Relaxed structures from a DFT study of Si on Al's site near the interface of Al2O3 on Si(001)

They can include metastable forms and reference structures, such as a clean host or a free molecule. Learned potentials proposed many of the starting structures, and made any amorphous part.

A periodic cell (Al53H4O93Si105, net moment 1 μB), relaxed in HSE06:
255
Lattice="10.8885 0 0 0 10.8885 0 0.0498 0.3116 31.9149" pbc="T T T"
O 9.936 1.75 0.026
O 1.087 3.911 0.11
O 4.006 7.056 0.069
Si 5.077 5.894 0.527
Si 5.968 10.415 0.503
Si 8.383 2.54 0.58
Si 0.076 5.299 0.645
Si 3.011 8.212 0.645
Si 7.685 8.751 0.693
Si 10.698 0.364 0.777
Si 2.466 3.068 0.861
Si 6.843 1.308 1.848
Si 1.357 6.944 1.81
Si 6.73 6.961 1.873
Si 9.446 4.152 1.977
Si 4.029 4.357 1.988
Si 4.235 9.664 1.966
Si 9.396 9.716 1.971
Si 1.357 1.468 2.128
Si 5.449 2.817 3.13
Si 8.099 5.595 3.222
Si 10.86 8.29 3.173
Si 2.818 0.092 3.303
Si 2.655 5.659 3.341
Si 8.124 0.135 3.415
Si 10.814 2.845 3.389
Si 5.45 8.258 3.37
Si 4.126 1.517 4.622
Si 6.765 4.192 4.567
Si 9.507 6.942 4.583
Si 1.361 9.623 4.582
Si 9.49 1.492 4.743
Si 1.323 4.241 4.672
Si 4.049 6.954 4.707
Si 6.789 9.627 4.73
Si 0.023 0.108 5.967
Si 5.435 0.153 6.019
Si 2.732 2.859 5.962
Si 8.121 2.886 6.003
Si 5.429 5.549 5.962
Si 10.852 5.611 5.99
Si 2.692 8.315 6.012
Si 8.191 8.273 6.009
Si 1.371 1.486 7.326
Si 4.081 4.211 7.333
Si 9.507 4.237 7.348
Si 6.803 6.908 7.334
Si 9.558 9.655 7.34
Si 6.8 1.508 7.378
Si 1.346 6.948 7.363
Si 4.059 9.675 7.358
Si 2.711 0.139 8.71
Si 8.203 0.139 8.688
Si 10.881 2.849 8.671
Si 5.431 2.877 8.701
Si 2.737 5.578 8.682
Si 8.168 5.587 8.713
Si 5.446 8.296 8.676
Si 10.897 8.319 8.71
Si 4.084 1.502 10.037
Si 1.365 4.214 10.023
Si 6.836 9.655 10.029
Si 9.544 1.495 10.082
Si 6.812 4.221 10.062
Si 4.105 6.93 10.059
Si 9.531 6.974 10.05
Si 1.357 9.669 10.089
Si 5.498 0.17 11.351
Si 2.713 2.841 11.379
Si 8.152 2.852 11.424
Si 0.018 5.608 11.356
Si 5.509 5.609 11.432
Si 2.735 8.288 11.406
Si 8.183 8.317 11.43
Si 10.893 0.136 11.47
Si 4.137 4.172 12.679
Si 9.518 4.285 12.693
Si 4.163 9.678 12.659
Si 1.384 1.512 12.806
Si 6.81 1.478 12.821
Si 1.36 6.927 12.768
Si 6.882 6.96 12.845
Si 9.501 9.674 12.842
Si 10.826 2.941 14.042
Si 2.806 5.519 13.994
Si 5.435 2.864 14.148
Si 5.512 8.419 14.091
Si 2.845 10.986 14.051
Si 8.263 5.571 14.214
Si 10.864 8.271 14.157
Si 8.138 0.148 14.258
Si 1.427 4.19 15.347
Si 4.142 6.963 15.252
Si 1.433 9.664 15.357
Si 4.099 1.47 15.542
Si 9.494 1.654 15.503
Si 6.819 4.197 15.516
Si 9.592 6.934 15.679
Si 6.765 9.679 15.698
Si 0.463 0.606 16.392
Si 2.153 2.284 16.541
Si 5.691 5.906 16.637
Si 2.67 8.129 16.609
Si 0.519 5.799 16.756
Si 7.958 2.736 17.015
Si 7.973 8.103 17.017
Si 5.611 0.436 17.067
O 1.566 7.015 17.156
O 6.846 6.915 17.281
O 6.985 1.384 17.487
H 0.164 0.334 17.828
H 4.913 5.36 17.765
O 3.595 8.704 17.789
O 2.183 2.361 18.207
O 0.46 5.036 18.21
O 8.282 3.352 18.449
O 8.52 8.761 18.385
O 5.226 0.382 18.707
Al 1.105 3.623 19.245
Al 1.645 0.86 19.276
O 1.514 10.041 19.293
Al 7.058 0.905 19.377
Al 3.745 8.277 19.449
O 8.814 0.618 19.594
O 2.544 4.669 19.592
O 5.443 7.614 19.625
O 0.388 2.052 19.715
Al 1.19 6.048 19.734
O 5.464 4.697 19.831
O 7.947 5.622 19.85
Al 8.669 9.65 19.917
Al 6.288 6.163 20.042
O 2.267 7.478 19.998
Al 7.647 3.783 20.12
O 10.713 7.205 20.081
O 6.609 2.296 20.31
Al 0.874 8.782 20.348
O 6.93 10.188 20.302
Al 4.496 0.223 20.387
O 2.957 1.074 20.467
Al 9.857 1.604 20.632
Al 3.947 4.428 20.575
O 0.335 4.674 20.581
Al 9.136 6.656 20.682
O 4.312 9.422 20.678
O 10.187 9.631 20.81
Al 6.047 8.742 20.952
O 9.087 3.141 21.137
O 8.091 8.124 21.069
O 4.194 3.045 21.637
O 6.154 6.597 21.797
O 5.25 0.743 21.924
Al 2.911 1.874 22.047
O 3.451 5.493 22.01
O 10.613 0.927 22.07
Al 5.901 2.502 22.061
O 6.97 4.055 22.07
Al 10.446 4.482 22.122
O 1.398 9.186 22.104
O 9.107 5.719 22.215
O 1.623 3.086 22.385
Al 10.68 10.025 22.526
O 6.243 9.147 22.722
Al 4.697 6.465 22.753
O 7.403 1.672 22.908
Al 8.231 8.448 22.871
Al 6.695 10.937 22.918
Al 8.368 3.126 22.958
Al 2.212 4.639 22.971
O 0.757 5.603 23.045
Al 7.261 5.579 23.098
O 4.018 7.968 23.247
O 10.017 8.293 23.163
O 2.23 0.832 23.274
O 8.369 10.207 23.288
Al 0.513 1.87 23.428
O 10.122 3.201 23.391
Al 2.453 8.756 23.395
Al 0.052 6.994 23.928
O 5.333 2.733 23.993
O 5.524 5.575 23.999
O 7.683 7.16 23.951
O 8.021 4.365 24.317
Al 5.006 9.178 24.265
O 10.818 10.737 24.273
O 3.016 4.184 24.465
O 5.739 10.827 24.49
O 1.5 7.83 24.566
Al 4.79 4.208 24.712
O 3.206 9.72 24.742
Al 9.19 10.44 24.855
Al 2.144 0.436 25.04
Al 5.118 1.423 25.112
O 1.103 2.079 25.169
O 10.311 6.162 25.348
Al 8.918 5.086 25.617
Al 7.435 7.695 25.629
O 5.749 8.305 25.635
O 3.471 1.555 25.658
O 8.635 9.004 25.739
Al 2.371 3.111 25.82
O 8.509 0.534 26.193
Al 2.07 8.483 26.164
O 4.556 4.337 26.49
O 7.774 6.142 26.455
O 1.528 10.254 26.492
O 5.901 1.997 26.614
O 1.899 4.898 26.679
O 3.514 7.451 26.741
O 9.909 4.328 26.898
Al 0.317 5.801 26.912
Al 3.51 5.726 27.05
Al 7.411 1.398 27.225
O 0.825 7.586 27.161
Al 5.234 8.149 27.415
Al 8.231 9.801 27.355
Al 4.744 2.846 27.715
O 2.779 2.865 27.684
O 7.237 8.339 27.686
Al 0.427 10.936 27.697
O 10.913 1.689 27.852
Al 9.841 2.996 28.043
O 9.959 9.809 27.979
O 8.113 2.647 28.203
Al 7.622 6.644 28.17
O 5.683 6.555 28.255
O 7.061 10.927 28.266
Al 10.662 8.219 28.427
O 4.69 9.456 28.359
Al 1.94 4.279 28.621
O 9.427 7.023 28.591
O 0.556 5.37 28.709
O 4.357 1.36 28.824
O 3.4 5.273 28.811
Al 2.611 1.593 28.963
O 5.69 3.756 28.953
Al 5.437 10.78 29.132
O 1.72 10.94 29.122
O 7.986 5.275 29.282
Al 5.07 5.379 29.407
Al 7.386 3.647 29.52
Al 9.82 5.536 29.587
O 9.973 3.656 29.719
O 1.681 2.866 29.847
O 0.625 8.665 29.847
Si 1.372 9.925 30.419
Al 0.242 3.081 30.871
O 5.673 10.909 30.854
O 5.537 5.53 31.042
O 7.645 3.133 31.136
O 10.282 6.008 31.199
H 8.192 8.683 31.237
O 2.644 9.477 31.276
O 0.462 10.92 31.319
H 3.239 2.755 31.639

A periodic cell (Al54H4O93Si104), relaxed in r2SCAN:
255
Lattice="10.8885 0 0 0 10.8885 0 0.0498 0.3116 31.9149" pbc="T T T"
O 1.531 4.417 0.134
O 4.045 7.104 0.119
Si 8.363 2.601 0.507
Si 0.244 5.38 0.522
Si 5.11 5.926 0.549
Si 6.035 10.44 0.514
Si 10.72 0.475 0.62
Si 2.58 3.233 0.615
Si 7.758 8.774 0.649
Si 3.055 8.283 0.687
Si 6.879 1.373 1.831
Si 9.564 4.202 1.831
Si 1.379 7.032 1.807
Si 6.809 6.992 1.841
Si 1.448 1.599 1.896
Si 9.522 9.739 1.855
Si 4.101 4.344 1.978
Si 4.312 9.709 1.985
Si 5.527 2.871 3.147
Si 2.844 0.205 3.201
Si 8.218 5.613 3.15
Si 0.043 8.371 3.176
Si 8.226 0.167 3.326
Si 0.019 2.892 3.275
Si 2.713 5.696 3.286
Si 5.546 8.299 3.362
Si 6.871 4.244 4.537
Si 9.569 6.989 4.547
Si 1.433 9.723 4.541
Si 4.165 1.566 4.583
Si 1.387 4.281 4.615
Si 9.585 1.539 4.655
Si 4.11 6.985 4.659
Si 6.894 9.674 4.687
Si 2.775 2.907 5.945
Si 5.5 5.588 5.935
Si 0.082 0.165 5.952
Si 5.499 0.184 5.973
Si 8.21 2.916 5.966
Si 0.03 5.64 5.956
Si 8.253 8.31 5.998
Si 2.758 8.37 5.967
Si 1.425 1.532 7.321
Si 6.862 1.544 7.338
Si 4.141 4.251 7.309
Si 9.572 4.271 7.329
Si 6.856 6.947 7.324
Si 1.408 6.993 7.325
Si 4.125 9.709 7.332
Si 9.619 9.695 7.324
Si 2.765 0.165 8.697
Si 8.245 0.166 8.677
Si 0.044 2.887 8.678
Si 5.487 2.905 8.683
Si 2.786 5.615 8.667
Si 8.216 5.611 8.703
Si 0.064 8.348 8.698
Si 5.493 8.327 8.676
Si 4.133 1.53 10.027
Si 1.415 4.252 10.023
Si 9.577 7.001 10.042
Si 6.878 9.685 10.029
Si 9.582 1.524 10.076
Si 6.858 4.245 10.058
Si 4.145 6.958 10.057
Si 1.407 9.694 10.082
Si 5.531 0.192 11.357
Si 2.755 2.864 11.379
Si 8.186 2.87 11.432
Si 0.052 5.63 11.363
Si 5.542 5.624 11.433
Si 2.769 8.307 11.413
Si 8.219 8.335 11.431
Si 0.038 0.153 11.466
Si 4.17 4.189 12.691
Si 9.55 4.301 12.704
Si 4.192 9.698 12.667
Si 1.413 1.53 12.803
Si 6.84 1.494 12.832
Si 1.39 6.944 12.778
Si 6.911 6.975 12.848
Si 9.53 9.691 12.847
Si 2.827 5.526 14.008
Si 10.851 2.949 14.056
Si 5.533 8.427 14.098
Si 2.86 10.996 14.058
Si 5.457 2.87 14.164
Si 8.277 5.576 14.226
Si 10.883 8.281 14.166
Si 8.157 0.154 14.275
Si 4.154 6.978 15.26
Si 1.451 4.194 15.371
Si 1.443 9.675 15.371
Si 9.507 1.664 15.522
Si 6.833 4.199 15.543
Si 4.107 1.477 15.555
Si 9.603 6.941 15.685
Si 6.774 9.681 15.716
Si 0.467 0.607 16.416
Si 2.167 2.281 16.573
Si 5.689 5.909 16.648
Si 2.672 8.133 16.62
Si 0.519 5.799 16.766
Si 7.962 2.728 17.048
Si 7.979 8.095 17.028
Si 5.595 0.429 17.085
O 1.574 7.01 17.179
O 6.853 6.904 17.308
O 6.973 1.377 17.514
H 0.159 0.327 17.848
H 4.888 5.37 17.765
O 3.596 8.712 17.802
O 2.2 2.341 18.242
O 0.422 5.028 18.216
O 8.532 8.741 18.4
O 8.289 3.331 18.491
O 5.187 0.38 18.724
Al 1.078 3.609 19.243
Al 1.624 0.841 19.294
O 1.506 10.017 19.286
Al 7.033 0.88 19.395
Al 3.734 8.252 19.455
O 8.793 0.605 19.62
O 2.52 4.663 19.56
O 5.433 7.595 19.607
O 0.355 2.04 19.7
Al 1.17 6.031 19.745
O 5.45 4.669 19.821
O 7.937 5.598 19.868
Al 8.651 9.633 19.928
Al 6.273 6.14 20.022
O 2.252 7.458 20.007
O 10.695 7.186 20.101
Al 7.63 3.761 20.154
O 6.602 2.267 20.339
Al 0.858 8.764 20.345
O 6.903 10.153 20.287
Al 4.449 11.078 20.402
O 2.906 1.032 20.52
Al 3.918 4.405 20.545
Al 9.848 1.585 20.646
O 0.321 4.651 20.597
Al 9.117 6.638 20.706
O 4.29 9.385 20.698
O 10.175 9.618 20.806
Al 6.031 8.707 20.958
O 8.071 8.107 21.084
O 9.079 3.12 21.188
O 4.171 3.026 21.604
O 6.122 6.574 21.783
O 5.225 0.711 21.926
O 3.39 5.456 21.985
O 10.642 0.909 22.068
Al 2.905 1.87 22.087
Al 5.853 2.474 22.067
O 6.934 4.024 22.079
Al 10.405 4.424 22.132
O 1.379 9.175 22.102
O 9.082 5.695 22.24
O 1.577 3.054 22.39
Al 10.658 10.005 22.519
Al 4.66 6.394 22.728
O 6.227 9.124 22.731
Al 8.187 8.449 22.889
Al 6.651 10.923 22.949
O 7.316 1.679 22.993
Al 8.326 3.101 23.015
Al 2.165 4.614 22.974
O 0.692 5.549 23.078
Al 7.211 5.556 23.103
O 3.992 7.897 23.222
O 9.979 8.295 23.173
O 8.363 10.232 23.25
O 2.278 0.868 23.371
Al 2.409 8.643 23.376
Al 0.5 1.844 23.472
O 10.088 3.151 23.45
Al 10.843 6.943 23.94
O 5.068 2.615 24.032
O 5.477 5.482 23.957
O 7.63 7.145 23.956
Al 4.946 9.126 24.25
O 7.95 4.346 24.331
O 10.822 10.78 24.28
O 2.947 4.121 24.462
O 1.428 7.754 24.548
O 5.697 10.77 24.508
O 3.13 9.617 24.703
Al 4.715 4.17 24.767
Al 9.158 10.497 24.832
Al 2.069 0.346 25.064
Al 4.993 1.31 25.182
O 1.155 2.071 25.268
O 10.152 6.223 25.38
Al 8.813 5.089 25.64
Al 7.384 7.695 25.634
O 5.685 8.275 25.639
O 8.53 9.069 25.695
Al 2.049 3.456 25.913
O 8.515 0.657 26.121
O 3.509 0.893 26.088
Al 1.962 8.413 26.143
O 1.772 5.182 26.399
O 5.812 2.122 26.525
O 4.521 4.504 26.503
O 7.663 6.146 26.488
O 1.448 10.199 26.473
O 9.869 4.228 26.776
O 3.449 7.527 26.819
Al 0.206 5.86 26.952
Al 7.32 1.478 27.101
Al 3.339 5.77 27.088
O 0.758 7.605 27.186
Al 8.227 9.824 27.335
Al 5.154 8.178 27.395
O 2.701 3.066 27.569
Al 4.604 2.956 27.73
O 7.19 8.397 27.715
Al 0.419 10.913 27.801
Al 3.379 11.115 27.789
O 9.918 9.791 27.933
Al 9.661 3.014 27.998
O 7.929 2.738 28.108
O 4.581 9.742 28.125
Al 7.583 6.678 28.213
O 7.096 10.982 28.178
O 10.62 1.568 28.338
O 5.61 6.693 28.359
O 9.449 6.929 28.488
Al 10.629 8.214 28.505
O 4.505 1.332 28.618
O 0.518 5.213 28.631
O 1.93 10.885 28.803
Al 1.921 4.131 28.935
O 3.284 5.331 28.851
O 5.581 3.838 28.959
Al 5.598 10.905 29.139
O 7.936 5.315 29.314
Al 4.965 5.451 29.439
Al 7.287 3.705 29.515
Al 9.829 5.429 29.606
O 9.79 3.56 29.674
O 0.554 8.721 29.881
O 1.527 2.945 30.089
Al 10.897 2.18 30.17
Al 1.49 10.048 30.333
O 5.775 10.885 30.833
O 0.443 0.488 30.978
O 5.53 5.577 31.045
O 7.496 3.162 31.129
O 10.332 6.074 31.131
H 8.199 8.718 31.166
O 2.714 9.612 31.416
H 3.481 2.963 31.465
O 9.776 2.003 31.852
